Simulation summary

| Formula | Symmetry | Case | measured | Functional | Remark | Result |
|---|---|---|---|---|---|---|
| BaCaMo2O8 | I-4 | - | - | vdW-DF2 | - | formation energy per atom -2.95 eV per atom |
| KPtO6I | P312, no. 149 | - | - | DFT (LDA) | - | formation energy per atom -1.07 eV per atom |
| Ag2CdGeS4 | I-42m, no. 121 | +1% uniaxial strain along [100] | unstrained Ag2CdGeS4 (orthorhombic): band gap = 2.32 eV | hybrid DFT (HSE06) | - | calculated band gap Eg 1.64 eV |
| VInSbF6 | P3 | +1% biaxial strain in the (0001) plane | - | PBEsol+U+SOC | - | maximum site-projected spin moment 2.721 Bohr magnetons; max. abs. orbital moment on a single atom 0.050 Bohr magnetons |
| CdMg2O3 | P3m1 | - | - | hybrid DFT (HSE06) | - | calculated band gap Eg 2.48 eV |
| K2NaRbAg2Bi2 | Pm, no. 6 | - | - | DFT-PBEsol | doubtful | εs 15.8 |
| CaLa2InS | P4/mmm, no. 123 | - | - | WC | without LO-TO splitting | ω_max(Γ) 412 1/cm |
| Ba2AuCu | Fm-3m, no. 225 | - | - | vdW-DF-cx | without LO-TO splitting | ω_max(Γ) 103 1/cm |
| BaGa2B2O7 | R32, no. 155 | - | - | hybrid DFT (HSE06) | - | volumetric mass density 3.624 g cm⁻³; average nearest-neighbor distance 1.575 Å; unit-cell parameter a 5.028 Å; cell parameter along the c axis 25.77 Å; average nearest-neighbor distance at the 6-coordinate Ba site 2.704 Å |
| BaMgCu2Si2 | P-3m1, no. 164 | - | - | DFT-PBEsol | - | mean atomic volume 19.0 Å^3/atom |
| HfZr2Ru3 | P4/mmm, no. 123 | -1.5% uniaxial strain along [001] | - | DFT-PBEsol | - | mean atomic volume 16.6 Å^3/atom |
| γ-indium monoselenide | - | - | - | r²SCAN+D4 | - | mean atomic volume 29.8 Å^3/atom |
| AlB4N5 | R3m, no. 160 | - | - | r²SCAN-L | - | calculated minimum direct energy gap 4.399 eV |
| MgHgBeS3 | Imm2, no. 44 | - | - | r²SCAN+rVV10 | - | mean atomic volume 20.4 Å^3/atom |
| CdMg3Se3Te | R3m, no. 160 | - | - | PBEsol+U | - | harmonic mean of the directional hole effective masses 0.398 m_e |
| ordered HfS0.25Se1.75 | P3m1, no. 156 | - | - | optB86b-vdW | - | harmonic mean of the directional hole effective masses 0.261 m_e |